First-principles data

[rev-vdW-DF2] SiH₃SiH₂ adsorbed on Mo(321) already carrying 6.3 Br adatoms per square nanometre, A = 1.11 nm² (remark: the layer rearranges into a higher form than its reference, and a lower one may exist): nearest-neighbour Si_ads–Mo_surf distance = 2.45 Å, nearest-neighbour H_ads–Mo_surf distance = 1.84 Å, max. Si-H bond length (adsorbate) = 1.69 Å, d_Si–Si of the adsorbed species = 2.63 Å
[rev-vdW-DF2] SiCl₂CH₃ surface species on tetragonal MoSi₂(110) with Mo and Si in the outermost layer: nearest-neighbour Si_ads–Mo_surf distance = 2.52 Å, d_min(Si_ads-Si_surf) = 2.73 Å, nearest-neighbour Cl_ads–Mo_surf distance = 2.66 Å, d_C–H of the adsorbed species = 1.10 Å, d_C–Si of the adsorbed species = 1.88 Å, max. Si-Cl bond length (adsorbate) = 2.35 Å